DFT results

| compound | space group | case | theory | remark | top optical phonon [cm-1] |
|---|---|---|---|---|---|
| ScMo2B4 | Immm, no. 71 | - | PBEsol | without LO-TO splitting | 742 |
| Mn | R-3m, no. 166 | external pressure of 15 GPa | MEAM (force field) | without LO-TO splitting | 256 |